First-principles data

compound & space group & case & theory & remark & result \\
\hline
Li$_2$AuSb & F$\bar{4}$3m & r2SCAN structure & r²SCAN & the lattice has imaginary phonons at 295 K in one or more functionals & areal ballistic conductance for transport normal to the (001) plane 0.0643 ×10¹⁵ S/m²; areal ballistic conductance for transport normal to the (110) plane 0.0623 ×10¹⁵ S/m²; areal ballistic conductance for transport normal to the (111) plane 0.0597 ×10¹⁵ S/m² \\
AlN(0001) slab with three F adatoms per four first-layer Al atoms & - & surface Al atom (bonded to 3 N, and to C of the adsorbate; 1.7 Å below the adsorbate-free surface's top heavy atom) beside reacted AlMe2Cl (split into C2H6Al (on Al and F) and Cl (on Al)), coverage 1.00 per nm² & HSE06 ΔSCF on r2SCAN+rVV10 geometries & its lab check passed, but had no case like this; the slab has an unscreened polarization field; the slab's own field lowers the top's lines by roughly 0.55 eV against the substrate's; other products may be lower & Al 2p3/2 core-level shift with respect to the substrate line 0.05 eV \\
Mo_4 on low-temperature (α) cristobalite SiO$_2$(101), 4.9 F·nm⁻² & - & unreacted with the surface & GGA-PBEsol & the same calculation in r2SCAN+rVV10 missed its lab check; rests on an intact structure that is metastable against reacting with the surface; the flat form isn't level & energy of the heaped or upright form less the flat-lying form -0.18 eV \\
dissociative attachment process e + CrOF$_3$ → F + CrOF$_2$⁻ in the gas phase & - & - & CCSD(T)//ωB97X-D3(BJ) & not checked against measurements; some of this molecule's thresholds have a large triples correction & thermochemical onset at 0 K 1.45 eV \\
Al$_3$Zr (zirconium trialuminide) & I4/mmm & stoichiometric crystal, D023 structure & PBEsol + transition-state theory with r2SCAN vibrations & the same calculation in r2SCAN missed its lab check on diffusion in compounds; a lower path may exist & E$_a$(Al, ⊥ c, 300 °C) for net transport, non-tracer 2.58 eV; log10 of the mass-transport (not tracer) diffusion coefficient of Al in cm²/s at 100 °C in the basal plane -36.7; log10 of the mass-transport (not tracer) diffusion coefficient of Al in cm²/s at 300 °C in the basal plane -24.6; log10 of the mass-transport (not tracer) diffusion coefficient of Al in cm²/s at 400 °C in the basal plane -21.3 \\
isolated neutral Sr–I atom pair & - & lowest electronic state found, positive if the I end is positive & scalar-relativistic r2SCAN & - & electric dipole moment at an internuclear distance of 2.4 Å -3.15 D; electric dipole moment at an internuclear distance of 2.6 Å -3.62 D \\
bare Cu(111) surface & - & reaction Si(nPr)Cl3 → Si(nPr)Cl2* + Cl* (Si(nPr)Cl3 = trichloro(propyl)silane), 0.88 nm² cell & RPBE//r2SCAN+rVV10 & r2SCAN+rVV10 missed its lab check on barriers & activation barrier from the adsorbed state 1.36 eV; ΔE$_{TS}$ (vs. separated reactants) 1.88 eV \\
gaseous CoH(CO)4 & - & - & PBE0-D3(BJ) & - & R(Co-H), central atom-ligand 1.468 Å; R(Co-C), central atom-ligand 1.773 Å; IAO net atomic charge on the central cobalt atom 0.62 e; QTAIM atomic charge q(Co) at the central atom 0.55 e \\